First-principles data

We ran rev-vdW-DF2//r2SCAN+rVV10 on the removal of one surface atom as Ge(g) on initially bare Ge(100), with buckled dimers (p(2×2)), after adsorbing 0.8 S per nm² (1.28 nm² cell) (remark: not checked against measurements; an upper bound) and found that its lowest removal energy found among the sites, with any ligands supplied by the surface is 3.55 eV.

We ran HSE06//r2SCAN+rVV10 on the removal of one surface atom as SiCl4(g) on initially bare α-quartz SiO2(0001), closed by siloxane bridges, after replacing 2.8 O per nm² by 2 Cl each (1.44 nm² cell) (remark: not checked against measurements; a rebuilt layer, which a real surface needn't reach; an upper bound) and found that its lowest removal energy found among the sites, with any ligands supplied by the surface is 8.38 eV.

When the removal of one surface atom as TaCl5(g) on initially clean Ta(110) after adsorption of 19.6 Cl atoms per nm² (lateral cell area of 0.92 nm²) is calculated with r2SCAN+rVV10 (remark: not checked against measurements; a rebuilt layer, which a real surface needn't reach; an upper bound), the lowest removal energy found among the sites, with any ligands supplied by the surface is -1.42 eV.

We ran HSE06//r2SCAN+rVV10 on the removal of one surface atom as SiH3(g) on Si(110):H (one H atop each top-layer Si atom) at an added H coverage of 9.6 per nm² (lateral cell area of 1.25 nm²) (remark: not checked against measurements; a rebuilt layer, which a real surface needn't reach; an upper bound) and found that its lowest removal energy found among the sites, with any ligands supplied by the surface is 2.74 eV.

When the removal of one surface atom as H2O(g) on rearranged form of fluorinated hexagonal La₂O₃(0001), with F, after adsorbing 3.3 HF per nm² (lateral cell area of 1.20 nm²) is calculated with r2SCAN+rVV10 (remark: not checked against measurements; a rebuilt layer, which a real surface needn't reach; an upper bound), the lowest removal energy found among the sites, with any ligands supplied by the surface is 1.48 eV.

We ran HSE06//r2SCAN+rVV10 on the removal of one surface atom as ZrF4(g) on rearranged m-ZrO₂(001) slab with HF adsorbed on the bare surface at an areal density of 5.6 nm⁻² (lateral cell area of 1.07 nm²) (remark: not checked against measurements; a rebuilt layer, which a real surface needn't reach; an upper bound) and found that its lowest removal energy found among the sites, with any ligands supplied by the surface is 3.85 eV.

When the removal of one surface atom as InBr3(g) on clean InP(110) surface after uptake of 10.9 Br atoms/nm² (lateral cell area of 1.47 nm²) is calculated with RPBE//r2SCAN+rVV10 (remark: not checked against measurements; a rebuilt layer, which a real surface needn't reach; an upper bound), the lowest removal energy found among the sites, with any ligands supplied by the surface is 0.67 eV.

We ran HSE06//r2SCAN+rVV10 on the removal of one surface atom as GaF3(g) on clean GaAs(110) surface after uptake of 11.8 F atoms/nm² (lateral cell area of 1.35 nm²) (remark: not checked against measurements; a rebuilt layer, which a real surface needn't reach; an upper bound) and found that its lowest removal energy found among the sites, with any ligands supplied by the surface is 2.02 eV.